DFT results

When ordered Ga0.4Al0.6P0.4As0.6 in Imm2 is calculated with PBEsol, the lowest Γ-point phonon frequency excluding acoustic modes (imaginary reported as negative) is 65.15 cm^-1.